First-principles data

With rev-vdW-DF2, we obtain for the reaction Mo(CH3)Cl* → Mo(CH3)* + Cl* on Mo(321) a r(Mo···Cl) of the scissile bond in the transition structure of 3.09 Å, a ν‡ (magnitude of the imaginary frequency, fixed slab) of 59 cm-1, a q<sub>ads</sub>(TS), net Bader charge of -0.76 e and an E<sub>ZPE</sub>(TS) − E<sub>ZPE</sub>(IS) of -0.02 eV.

With rev-vdW-DF2, we obtain for the decomposition of MoCl<sub>5</sub>* to MoCl<sub>4</sub>* + Cl* over silicon-terminated tetragonal MoSi<sub>2</sub>(112) with preadsorbed molybdenum (19.4 atoms/nm²) (1.24 nm² cell) (remark: the saddle has no imaginary mode on a rigid slab; further bonds break past the saddle) a r(Mo···Cl) of the scissile bond in the transition structure of 3.03 Å, a q<sub>ads</sub>(TS), net Bader charge of -1.82 e and an E<sub>ZPE</sub>(TS) − E<sub>ZPE</sub>(IS) of -0.01 eV.

Calculations on the splitting of surface-bound Mo(OH)Cl<sub>2</sub> into surface-bound Mo(OH)Cl and one chlorine adatom on the (001) face of beta-Mo<sub>2</sub>N terminated by molybdenum and nitrogen with rev-vdW-DF2 yield a r(Mo···Cl) of the scissile bond in the transition structure of 3.32 Å, a ν‡ (magnitude of the imaginary frequency, fixed slab) of 55 cm-1, a q<sub>ads</sub>(TS), net Bader charge of -1.06 e and an E<sub>ZPE</sub>(TS) − E<sub>ZPE</sub>(IS) of -0.01 eV.

Calculations on the elementary step MoO<sub>2</sub>Cl<sub>2</sub>* + SiH<sub>3</sub>* → MoO<sub>2</sub>Cl* + SiH<sub>3</sub>Cl* on Si-terminated Mo<sub>3</sub>Si(110) with rev-vdW-DF2 yield a r(Mo···Cl) of the scissile bond in the transition structure of 3.34 Å, a d<sub>TS</sub>(Cl-Si), forming bond of 2.39 Å, a ν‡ (magnitude of the imaginary frequency, fixed slab) of 95 cm-1, a q<sub>ads</sub>(TS), net Bader charge of -2.81 e and an E<sub>ZPE</sub>(TS) − E<sub>ZPE</sub>(IS) of 0.02 eV.